Calculated properties

* MoRu3Co2 [P-6m2]: AM05 DOS within ~0.2 eV of E_F 1.101 states/eV per atom, spin polarisation of the electronic states near the Fermi level 0.31 %, largest local magnetic moment (spin contribution) 1.020 μ_B
* SnCuTe₂ [R3̄m, rhombohedral]: DFT-PBEsol DOS within ~0.2 eV of E_F 0.372 states/eV per atom, avg. Fermi velocity v_F 7.925 10⁵ m/s, Hill-averaged shear modulus G_H 26.73 GPa, VRH Young's modulus 70.64 GPa, second-order elastic constant C11 95.08 GPa, second-order elastic constant C12 47.40 GPa
* TiWTaC₃ [R3, rhombohedral]: DFT (LDA) DOS within ~0.2 eV of E_F 0.898 states/eV per atom
* MgB [R3̄m, rhombohedral]: DFT-r2SCAN DOS within ~0.2 eV of E_F 0.214 states/eV per atom, avg. Fermi velocity v_F 7.357 10⁵ m/s, Hill-averaged shear modulus G_H 65.22 GPa, VRH Young's modulus 159.5 GPa, second-order elastic constant C11 292.5 GPa, second-order elastic constant C12 30.95 GPa